Calculated properties

We ran r2SCAN + T-matrix and Boltzmann transport on La_B in zinc-blende BP (neutral, La relaxed off the site, 1e20 defects/cm³) (remark: this method missed its lab check; rough, as an atom is too loosely held to be harmonic) and found that its lattice contribution to the thermal conductivity at 200 K is 106 W/m-K, its lattice contribution to the thermal conductivity at 400 K is 81.3 W/m-K and its lattice contribution to the thermal conductivity at 600 K is 66.8 W/m-K.
We ran HSE06 hybrid DFT on polar orthorhombic (Pca21) ZrO2 with Yb on 18.8% of the cation sites and compensating vacancies on 4.69% of the O sites (stress-free, one quasi-random Zr26Yb6O61 cell) (remark: not checked against measurements; the polar phase is strongly distorted) and found that its average ion-clamped dielectric constant ε_∞ is 4.46.